DFT results

When the (110) surface of Ta4Nb3Pt (P4/mmm) is calculated with RPBE, the adsorption energy of CO calculated with the RPBE functional is -2.55 eV.

When a manganese-for-aluminum substitution in alpha-aluminum oxide is calculated with the study of a defect in DD-RSH-CAM (with r²SCAN's lattice and size correction), the depth of the defect donor level below the conduction band edge (DD-RSH-CAM functional) is 7.18 eV and the acceptor charge transition level (CTL) of the defect above EV in DD-RSH-CAM is 4.50 eV.

When AgAlS4Sn (#91) is calculated with r2SCAN, the modulus of elasticity in shear is 30 GPa and the E is 79 GPa.

When As32Ga16Mg7Si8Zn (#121) is calculated with r²SCANh, the calculated band gap Eg is 1.72 eV.